Crystal & Space group & Method & Bulk elastic modulus [GPa] \\
\hline
Pb2Sb2O4BrCl & Amm2 & LDA & 63 \\
tetragonal Ti$_{2}$ZnNi$_{3}$Al$_{2}$ & P-4m2 & HSE & 160 \\
tetragonal HfTiTaPd & P4mm & GGA-PBEsol & 162 \\
hexagonal Be$_{5}$Ti & P6/mmm & LDA & 139 \\
In3P2As & Imm2 & GFN1-xTB (tight binding) & 62 \\
orthorhombic YCo$_{2}$Ni$_{2}$Sn & Cmmm & PET-OMat-S (machine-learned potential) & 123 \\
tetragonal Pt$_{2}$AuIn & P4/mmm & GGA-PBEsol & 201 \\
monoclinic Rh$_{3}$Cu$_{6}$InSn$_{2}$ & C2/m & GGA-PBEsol & 170 \\
cubic ZrPtNi$_{4}$ & F-43m & N12 & 211 \\
triclinic In$_{2}$GaAlSbAs$_{3}$ & P1 & PET-OMat-S+D3(BJ) (machine-learned potential) & 57 \\
Sn4PbSi3 & R3m & LDA & 54 \\
La3YTeSe3At4 & Cm & PET-MAD-S 1.6+D3(BJ) (machine-learned potential) & 19 \\
tetragonal Nb$_{8}$V & I4/mmm & SevenNet-0 (machine-learned potential) & 175 \\
trigonal Pb$_{3}$SeTe$_{2}$ & P-3m1 & GGA-PBEsol & 47 \\
monoclinic In$_{6}$AsPS$_{4}$ & C2/m & GGA-PBEsol & 72 \\
trigonal Hg$_{3}$Ga$_{3}$Te$_{2}$SeI$_{3}$ & P31m & rVV10 & 24 \\